{"compound": "Cs2Li3At5", "space_group": "No. 12", "system": "Pb atom occupying a Li lattice site (PbLi) (6-fold site), 1 in 9", "method": "HSE06", "substitutional energy [eV]": 2.47}
{"compound": "Ti2Rh", "space_group": "No. 139", "system": "vanadium atom occupying a Ti lattice site, 1 in 18", "method": "PBEsol", "substitutional energy [eV]": 0.53}